DFT-PBEsol predicts that EuY₂O₄I [P4/mmm] (remark: without LO-TO splitting) has a top optical phonon of 525 cm-1.

MACE-MPA-0 (machine-learned potential) predicts that MgCd₃Te₄ [P3m1] (uniaxial strain ∥ [1-100]: +2%) (remark: without LO-TO splitting) has a top optical phonon of 236 cm-1.